DFT results

Crystal	Space group	Method	Remark	net magnetization [μB per atom]
Y4NiSn8	Pmm2	r²SCAN	-	0.00
Ba5Co2Nb2O14	P-3m1	r²SCAN+U	-	0.00
K5As4	C2/m	r²SCAN+rVV10	-	0.00
K2NiOsO6	Fm-3m	r²SCAN+U	-	0.00
KBiFe2O5	P4/mmm	r²SCAN+U	-	0.00
LaPtAs	P6_3/mmc	r²SCAN+rVV10	-	0.00
MnCrSe2	Pmc2_1	r²SCAN+rVV10	the magnetic order is undecided	0.25
rhombohedral bismuth triiodide	-	HSE06+D3	-	0.00